First-principles data

compound	space group	method	states at the Fermi level per eV per atom of its element (Cr 3d)	states at the Fermi level per eV per atom of its element (Pd 4d)	states at the Fermi level per eV per atom of its element (Zn 3d)
Cr2Pd9Zn	P4/mmm	DFT-r2SCAN	1.50	1.12	0.009